crystal & symmetry & method & result \\
\hline
rhombohedral TiZrCa$_{2}$O$_{6}$ & R3 & HSE & calculated minimum direct band gap 5.67 eV \\
orthorhombic SnCd$_{3}$P$_{2}$S$_{2}$ & Pmc2$_{1}$ & HSE & calculated minimum direct band gap 1.20 eV \\
beta-K2SO4-type thallium(I) selenate & - & HSE & calculated minimum direct band gap 4.47 eV \\
K2(NO2)Cl & Pmc21 & HSE06+D3 & calculated minimum direct band gap 4.55 eV; density 2.34 g/cc; E$_{hull}$ (compound itself excluded from the hull) 55 meV per atom \\